Simulation summary

Within HISS, Hf<sub>3</sub>Zr<sub>3</sub>GaSb<sub>2</sub> in P-62m is found to have a volume per atom of 21.3 Å³ per atom. MoW<sub>5</sub>Si<sub>2</sub> in P-4m2 was studied in DFT (PBEsol), where its volume per atom equals 14.6 Å³ per atom.